Simulation summary

Ga2SnI6 (R3), sheet, 4 layers | HISS | calculated VBM–CBM gap: 3.01 eV
KPbBi (P63mc) | r2SCAN+rVV10 | calculated VBM–CBM gap: 0.28 eV
SnHg3Se4(100) (I-42m), 6.3 Å film | r2SCAN | calculated VBM–CBM gap: 1.74 eV
HfTaV2S8 (P2/m), sheet, 1 layer | HSE06+D3(BJ) | calculated VBM–CBM gap: 0.00 eV
CaMg3Cu3(0001) (P63/m), 10.6 Å film | HSE06 | calculated VBM–CBM gap: 0.00 eV
SrLa4Se5 (I4/mmm) | HSEsol | calculated VBM–CBM gap: 0.00 eV
La2Se3 (R-3c), (0001) surface, 9.8 Å film | r2SCAN | calculated VBM–CBM gap: 2.70 eV; vs experimental value: bulk La2Se3 (I-43d): band gap = 2.3 eV
CaNb2O6(010) (C2/m), 3.8 Å film | HSE06 | calculated VBM–CBM gap: 4.99 eV
CoNi2Cu2Al5(110) (P4mm), 4.1 Å film | HSE06 | calculated VBM–CBM gap: 0.00 eV
ordered SnS0.25Se1.75 (Cm), sheet, 2 layers | HSE03 | calculated VBM–CBM gap: 1.26 eV
VIr2Zn(110) (P4/mmm), 7.9 Å film | PBEsol | calculated VBM–CBM gap: 0.00 eV
HfNbSnS6 (P312), sheet, 1 layer | WC | calculated VBM–CBM gap: 0.00 eV